Simulation summary

Hf3S4Te2 in P3m1 by r²SCAN+D3(BJ) → electronic density of states near the Fermi level (within about 0.2 eV) 0.188 states/eV per atom
Ag2InGaO4 in P-3m1 by WC → computed band gap 0.36 eV